Simulation summary

- GaYSb2 (P3m1, no. 156): PBE enthalpy of formation -0.3 eV/atom